- hydroxylated hexagonal La2O3(0001) surface with 10.0 OH/nm², reaction O-H* + O-Hf(C5H5)(NMe2)2* → (O)2Hf(C5H5)(NMe2)* + HNMe2 (later ligand exchange; following O-H* + HfCp(NMe2)3 → O-Hf(C5H5)(NMe2)2* + HNMe2; the grafted Hf is bonded to one O and one OH of the surface), 1.20 nm² cell: r2SCAN+rVV10 (remark: not checked against measurements) net reaction energy to the desorbed, separated products 0.50 eV, ΔE_rxn (separated products, best site found) 0.43 eV, reaction energy with products still adsorbed -0.16 eV, E_des (product) 0.66 eV
- bare Mo(110) slab, reaction [O]* + MoO2(acac)2 → acac* + [O]MoO2(acac) (MoO2(acac)2 = bis(acetylacetonato)dioxomolybdenum) at a full inhibitor layer of acetic acid (bound by AcOH → C2H3O* + O* + ½ H2; 3.9 per nm²), 1.54 nm² cell: rev-vdW-DF2//r2SCAN+rVV10 (remark: not checked against measurements) reaction energy including product desorption, relative to the separated reactants 2.83 eV
- surface step CH2CC(O)CHCCC* + O* → CHCC(O)CHCCC* + OH* on the (211) face of iridium: r2SCAN+rVV10//rev-vdW-DF2 (remark: not checked against measurements) ΔE of reaction with adsorbates at infinite separation 0.04 eV
- Al(C2H5)F2(a) → AlF2(a) + C2H5(a), CoAl(110), Al/Co termination: r2SCAN+rVV10//rev-vdW-DF2 (remark: this method puts whole depositions too far uphill; the slab's lower magnetic state isn't used) ΔE of reaction with adsorbates at infinite separation -0.38 eV
- reaction SiH2OCH(CH2N(CH3)2)(CH3)* → SiHOCH(CH2N(CH3)2)(CH3)* + H* on Ni/Si-terminated NiSi(010) (axes b < a < c): r2SCAN+rVV10//rev-vdW-DF2 (remark: not checked against measurements) ΔE of reaction with adsorbates at infinite separation -0.48 eV
- amorphous SiO2 with 4.1 OH per nm², reaction O-H* + HfCp(NMe2)3 → O-Hf(C5H5)(NMe2)2* + HNMe2 (HfCp(NMe2)3 = (cyclopentadienyl)tris(dimethylamido)hafnium) at a full inhibitor layer of 1,2,4-triazole (bound by triazole + OH* → C2H2N3* + H2O; 3.4 per nm²), less one molecule per cell,, 1.45 nm² cell: ωB97M-V//r2SCAN+rVV10 (remark: not checked against measurements; one patch of a glass that a learned potential made; the slab has a lower form) reaction energy before product desorption, relative to the separated reactants -2.04 eV, reaction energy including product desorption, relative to the separated reactants -1.02 eV
- SiH3Cl(ads) → SiH2Cl(ads) + H(ads) on Si-terminated CoSi2(111): RPBE//rev-vdW-DF2 (remark: not checked against measurements) ΔE of reaction with adsorbates at infinite separation -0.82 eV
- reaction Ru(cod)(CO)3* → Ru(cyclo[CCH2CH2CHCHCH2CH2CH])(CO)3* + H* on Ru(0001), cod: 1,5-cyclooctadiene: RPBE//rev-vdW-DF2 (remark: this method puts whole depositions too far uphill; a ligand is bound by another atom than usual) ΔE of reaction with adsorbates at infinite separation 0.13 eV
- elementary step CCHCHCO* + * → CCHCHC* + O* on Rh(111): optB88-vdW//rev-vdW-DF2 (remark: not checked against measurements) ΔE of reaction with adsorbates at infinite separation 0.02 eV
- bare Pt(111) slab, reaction Hf(NEtMe)4 → C12H31HfN4* + H* (by C-H scission; Hf(NEtMe)4 = tetrakis(ethylmethylamido)hafnium), 1.07 nm² cell: rev-vdW-DF2//r2SCAN+rVV10 (remark: not checked against measurements; its electronic state is in doubt) reaction energy from the separated reactants to the adsorbed products, with the surface annealed -3.37 eV
- decomposition of adsorbed CH2C to adsorbed CH2 and adsorbed atomic carbon on the Cu(111) surface: RPBE//rev-vdW-DF2 (remark: not checked against measurements) ΔE of reaction with adsorbates at infinite separation 2.54 eV
- H-covered Si0.75Ge0.25(001) 2×1 surface, epitaxially strained by −1.0% to match Si, reaction H* + H* → H2(g) (recombinative desorption) at neighbouring atoms of two dimers in one row (Si-H and Ge-H), 2.36 nm² cell: rev-vdW-DF2//r2SCAN+rVV10 (remark: not checked against measurements; one random arrangement of the alloy) net reaction energy to the desorbed, separated products 1.91 eV, reaction energy with products still adsorbed 1.82 eV, E_des (product) 0.09 eV
- reaction cyclo[CH2CH2CH2CH2CH]* → cyclo[CH2CH2CH2CHCH]* + H* on N-terminated ε-TaN(10-11): rev-vdW-DF2 (remark: not checked against measurements) ΔE of reaction with adsorbates at infinite separation -0.78 eV
- reaction Mo((CH3)3CN)2(CH3NCH2)(N(CH3)2)* → Mo((CH3)3CN)2(N(CH3)2)* + CH3NCH2* on Si-terminated tetragonal MoSi2(112): r2SCAN+rVV10//rev-vdW-DF2 (remark: this method puts whole depositions too far uphill) ΔE of reaction with adsorbates at infinite separation -1.30 eV
- H-terminated AlN(0001)-(2×2) with N adatoms, reaction SiH4(g) + H* → SiH3* + H2(g) (exchange with a surface group; the molecule's H atom bonds to the surface group's H atom, and the rest of the molecule stays on the surface) at a surface N adatom, 1.00 nm² cell: RPBE//r2SCAN+rVV10 (remark: not checked against measurements; the product isn't quite the equation's) E_rxn with the gaseous product still adsorbed, relative to the separated reactants 2.50 eV
- organosilicate glass (SiCOH) with CH3/Si = 2/3 (Si27C18O45H54 model), reaction Si-CH3 + H2O → Si-OH + CH4 of one molecule with one Si-CH3 bond, at one 1.84 Å bond picked for a low product, with the attacked Si bonded to 3 O and 1 C, and the leaving C to 3 H and 1 Si at angles of 107°, 112° and 113° to the bond: r2SCAN on r2SCAN+rVV10 geometries (remark: the same calculation in r2SCAN+rVV10 missed its lab check on reaction energies; the glass is a bond-switching model) reaction energy (relative to the gas-phase molecule and pristine glass, by-product in the gas phase, negative if exothermic) -1.44 eV